bare Cu(111) surface, Cl atom (bonded to 3 Cu of the surface) of the adsorbed product of the step BCl3 → BCl2* + Cl*, coverage 1.14 per nm² by r²SCAN+rVV10 (remark: the product may have lower forms) => d_min(Cl_ads–Cu_surf) 2.35 Å, d_max(Cl–Cu) to the surface 2.37 Å, perpendicular height above the outermost heavy atom of the adsorbate-free substrate 1.9 Å
amorphous In-Ga-Zn oxide (In:Ga:Zn = 2:1:3), O atom (bonded to 1 In, 1 Ga and 2 Zn; 2.86 Å from the defect) at an O vacancy holding one H (charge -1; as H on metal; the missing O was bonded to 2 In, 1 Ga and 1 Zn; nearest metals In at 2.0 Å, In at 2.2 Å, Zn at 2.5 Å, Ga at 3.0 Å and Zn at 3.1 Å) by HSE06 on r²SCAN geometries (remark: such values missed their lab check; a learned potential made the glass; metals trap two of the electrons, and in HSE06 such forms are almost never as stable as charge +1) => nuclear quadrupole coupling constant C_Q of ¹⁷O 3.52 MHz
clean m-ZrO2(-111), ligand transfer O* + BF3 → O-BF2* + F*, which hands F to a top Zr atom (originally bonded to 6 O), 1.33 nm² cell by rev-vdW-DF2//r²SCAN+rVV10 (remark: not checked against measurements) => adsorption energy before reaction (negative if bound) -2.10 eV
F adlayer on the Al-terminated Ni2Al3(10-11) surface, 1.21 nm² cell by rev-vdW-DF2 (remark: not checked against measurements; the surface itself rearranges; may be far too high, as forms that rebuild the surface were set aside) => integral formation energy per adsorbate at 19.0 nm⁻², referred to gaseous F2 -4.39 eV, integral formation energy per adsorbate at 19.9 nm⁻², referred to gaseous F2 -4.34 eV
the reaction HfI3* → HfI2* + I* on Hf/N-terminated HfN(100) by rev-vdW-DF2 (remark: this method missed its lab check) => forward activation barrier from the adsorbed reactant 0.19 eV
α-cristobalite SiO2(101) with 4.9 single silanols per nm², band of the O-H stretch of hydrogen-bonded OH bonded to Hf and Si (one mode per cell) at the reacting site before the step O-HfBr3* + H2O → O-HfBr2(OH)* + HBr (earlier: HfBr4 binds at O-H and loses Br as HBr), 1.6 nm² cell by DFT (PBEsol) (remark: not checked against measurements; rough, from few k-points) => per-cell infrared absorption intensity summed over x and y in the surface plane 860 km/mol
elementary step SiH2I2* → SiH2I* + I* on the Cl-precovered (8.8 per nm²) Si-terminated RhSi(011) surface of MnP type, axes b < a < c, 1.58 nm² cell by RPBE//rev-vdW-DF2 (remark: not checked against measurements) => ΔE of reaction with adsorbates at infinite separation -0.44 eV
amorphous ternary oxide containing gallium and zinc in a mole ratio of 1 to 2, O atom (neighbours Ga at 1.91 Å (which has 4 O), Zn at 1.94 Å (4 O), Zn at 1.99 Å (3 O), Zn at 2.04 Å (4 O); 2.54 Å from the defect) at interstitial H (charge -1; as H on metal; nearest metals Zn at 1.7 Å, Zn at 1.7 Å, Zn at 2.6 Å, Ga at 2.7 Å and Zn at 2.7 Å) by r2SCAN meta-GGA (remark: such values missed their lab check; a learned potential made the glass; usually not the lowest form at this charge) => nuclear quadrupole coupling constant C_Q of ¹⁷O 2.21 MHz, electric field gradient asymmetry parameter 0.54
gas-phase dissociative ionization e⁻ + Hf(vinyl)(NMe2)3 → Hf(NMe2)3⁺ + C2H3 + 2 e⁻ by B2GP-PLYP-D3(BJ)//ωB97X-D3(BJ) (remark: not checked against measurements) => Eth (thermochemical, 0 K) 9.12 eV
ZnInGaO4 [R3m], Al on In's site, ordered model, neutral, 1e20 defects/cm³, 300 K, relaxation-time approximation by r²SCAN + T-matrix and Boltzmann transport (remark: this method missed its lab check; the real, disordered material conducts heat much less well) => phonon mean free path Λ corresponding to a normalized cumulative thermal conductivity of 50% 170 nm
β-silicon nitride [P63/m], technetium on the silicon site, net spin 1 μB at charge -2 and 0 μB at charge -3, in a metastable form at charge -3 by HSE06 hybrid DFT (remark: one charge is never the lowest (negative U)) => mass-weighted atomic displacement between the relaxed -2 and -3 charge states 3.28 amu^½ Å, maximum displacement of any atom between the q = -2 and q = -3 geometries 0.30 Å
hydroxylated m-HfO2(-111) with terminal and bridging OH coverages of 2.3 and 2.3 nm⁻², C atom (bonded to 3 H and C; 1.9 Å above the adsorbate-free surface's top heavy atom; one of 7 alike) of intact adsorbed Hf(NEt2)4, coverage 0.57 per nm² by HSE06 ΔSCF on r²SCAN+rVV10 geometries (remark: not checked against measurements; at best metastable, as a reacted form is lower) => core-level C 1s binding-energy shift (relative to C bonded to 3 H and C in gaseous Hf(NEt2)4) -0.78 eV